DFT results

Q: What does PBEsol, harmonic give for cesium telluride (Cs2Te) (Fm-3m)?
A: The PBEsol frequency of the lowest zone-center optical mode (imaginary given as negative) is 54 cm⁻¹, the highest zone-centre vibrational frequency in PBEsol neglecting LO–TO splitting is 74 cm⁻¹, the PBEsol-calculated frequency of the lowest-lying cell-doubling phonon (negative for an unstable mode) is 25 cm⁻¹, the most negative imaginary-mode wavenumber calculated with the PBEsol functional (0 if none) is 0 cm⁻¹, the maximum phonon frequency (PBEsol) is 97 cm⁻¹ and the centroid of the PBEsol phonon density of states is 53 cm⁻¹.